PW6B95-D3(BJ)//ωB97X-D3(BJ) gives the protonolysis reaction MoO2Br2(g) + H2O2(g) → MoO2(OOH)Br(g) + HBr(g) (remark: the same calculation in ωB97M-V missed its lab check on transition metals' reaction enthalpies) an enthalpy change from reactants to products at 298 K of 21.9 kJ/mol.
HSE06 gives the F_O defect in a-Ga-Zn-O (Ga/Zn = 2/1) (site: O, original bond lengths: O–Ga 1.85 and 2.03 Å, O–Zn 2.12 and 2.15 Å) (remark: a learned potential made the glass; not checked against measurements; one site in one model; includes a lasting rearrangement of the glass) an E_CBM - E(+/−) of -0.52 eV.